formula; space group; functional; formation energy [eV/atom]
Ba₂PaP₃; C2/m; r2SCAN+rVV10; -1.37